Computed values

r2SCAN run on Ni3Co2Te8 (C2/m) finished: max. atomic-sphere spin moment ms = 0.68 μ_B
r2SCAN run on CuFe2InSe4 (No. 121) finished: max. atomic-sphere spin moment ms = 3.27 μ_B, avg. spin splitting (VBM − 1 eV to VBM) = 0.020 eV, splitting between spin-up and spin-down bands averaged over the bottom 1 eV of empty states = 0.013 eV, energy by which the best altermagnetic configuration is favored over the best non-altermagnetic one = 5.0 meV per magnetic atom